Calculated properties

Q: What does r2SCAN meta-GGA give for Cm2CoB3 (P6/mmm, No. 191) (remark: the magnetic order is undecided)?
A: The largest atom-resolved magnetic moment is 6.69 Bohr magnetons, the μ_0M_s is 0.87 T, the unsigned degree of spin polarisation at EF is 15 % and the lowest energy among non-FM spin configurations, referenced to FM is -8 meV per magnetic atom.

Task: estimate the r2SCAN+rVV10 result for S5V2Zr (P-1, No. 2).
Answer: average volume per atom 19.1 Å³ per atom

Task: estimate the DFT (PBEsol) result for CoSiSr (P4/nmm, No. 129).
Answer: average volume per atom 21.9 Å³ per atom

Task: estimate the r2SCAN meta-GGA result for chromium(II) orthosilicate (Fddd, No. 70).
Answer: shear modulus G 69 GPa and E-modulus 173 GPa

Task: estimate the r2SCAN+rVV10 result for FeGeS2 (C222, No. 21).
Answer: calculated density 3.84 g/cm3, decomposition energy (negative if stable) 28 meV/atom and atomization energy per atom 4.19 eV/atom

Experiment gives FeF3 (R-3c) a saturation magnetisation of 0.004 T (300 K, weak net moment of antiferromagnet). Experiment gives FeF3 (pyrochlore, Fd-3m) an ordered moment of 3.32 μB (for Fe, neutron diffraction).
Q: What does r2SCAN+U give for HTB-FeF3 (Cmcm)?
A: The largest atom-resolved magnetic moment is 4.10 Bohr magnetons, the μ_0M_s is 0.00 T and the lowest energy among non-FM spin configurations, referenced to FM is -109 meV per magnetic atom.

Q: What does r2SCAN+rVV10 give for Co3MnSc2 (0001) (P63/mmc, No. 194)?
A: The workfunction is 3.15 eV.

Q: What does r2SCAN+U give for AlB2MoO6 (Pnn2, No. 34)?
A: The ΔEf is -2.62 eV/atom.

Q: What does r2SCAN+rVV10 give for GeN3PSr (Cmc21, No. 36)?
A: The calculated band gap is 0.00 eV.

Q: What does r2SCAN+U give for Mg4Ni3Mn5O16 (P2/m)?
A: The average volume per atom is 10.4 Å³ per atom.

Task: estimate the HSE06 fit to orders result for Mg4V3O7 (R-3) (transition: Néel).
Answer: HSE06 Weiss constant from a fit to ordered spin states -1330 K

Q: What does r2SCAN+U give for Co2MnO4Zn (Pm, No. 6)?
A: The ΔEf is -1.53 eV/atom.

Task: estimate the r2SCAN+U result for the (110) surface of RbFeO2 (Pna21).
Answer: surface energy 0.66 J/m²

Task: estimate the r2SCAN meta-GGA result for Mn2TaO6 (P42nm).
Answer: largest atom-resolved magnetic moment 3.11 Bohr magnetons, μ_0M_s 0.00 T and lowest energy among non-FM spin configurations, referenced to FM -2 meV per magnetic atom

Q: What does r2SCAN meta-GGA give for Fe4N4Na (01-11) (P-3m1, No. 164)?
A: The workfunction is 4.20 eV.

Q: What does r2SCAN, by a search for non-collinear orders give for antiperovskite AgMn3N?
A: The M_tot (noncollinear) is 6.97 μB per formula unit.